{"formula": "aqueous [SnCl2(H2O)2] complex", "case": "seesaw, singlet", "xc": "B3LYP-D4/C-PCM with no outer waters", "Sn-Cl distance [Å]": 2.533, "d(Sn–OH2) [Å]": 2.582}